Computed values

Crystal & Functional & Remark & Result \\
\hline
surface reaction Al(CH₃CH(CH₂)CH₃)3F(ads) → Al(CH₃CH(CH₂)CH₃)3(ads) + F(ads) on IrAl(110) with mixed Al/Ir termination & r²SCAN+rVV10//rev-vdW-DF2 & this method puts whole depositions too far uphill; a bond is so stretched that an adsorbate may be little more than its pieces & energy change of the surface reaction, each species adsorbed on its own 0.80 eV \\
gas-phase dissociative electron attachment e⁻ + GeH3(SMe) → GeH2(SMe)⁻ + H & CCSD(T)//ωB97X-D3(BJ) & not checked against measurements & 0 K thermochemical threshold energy 1.46 eV \\